* H-terminated Si(001)-(2×1) under +1.5% biaxial strain, reaction Si2H6(g) + H* → SiH3* + SiH4(g) (exchange with a surface group; the molecule's Si atom gives one of its own H atoms to the leaving group, and takes the surface's) at a surface Si atom, slab model with a 2.44 nm² lateral cell: transition-state theory on ωB97M-V//r2SCAN+rVV10 (remark: not checked against measurements) log rate (base 10, s⁻¹ per free site) with the gas at 1 Torr as the initial state, at 400 °C -8.7, log rate (base 10, s⁻¹ per free site) with the gas at 1 Torr as the initial state, at 600 °C -6.1, log rate (base 10, s⁻¹ per free site) with the gas at 1 Torr as the initial state, at 800 °C -4.4, log rate (base 10, s⁻¹ per free site) with the gas at 1 Torr as the initial state, at 1000 °C -3.3, log10 of the surface reaction rate constant in s⁻¹, starting from the adsorbed state, at 400 °C -1.7, log10 of the surface reaction rate constant in s⁻¹, starting from the adsorbed state, at 600 °C 1.6